o-HfO2 (Pca2_1, orthorhombic), Al_Hf-Vac_O, charge +2, spin 1/2, on the O site with 4 Hf at a mean 2.18 Å, about C1 symmetry, nucleus: Hf with 7 O at 2.04 to 2.50 Å, 2.5 Å from the atom with the most spin; PBEsol on HSE06 geometries (remark: the electron may be partly the host's own); net spin on the atom (in its Voronoi cell) -0.004 electrons
3C-CSi, B_C-P_Si, 3C polytype, charge +1, spin 1/2, about Cs symmetry, nucleus: C with 4 Si at 1.89 Å, 6.16 Å from the atom with the most spin, mean of 2 alike; r²SCAN on HSE06 geometries (remark: probably depends on the cell's size); net spin on the atom (in its Voronoi cell) 0.022 electrons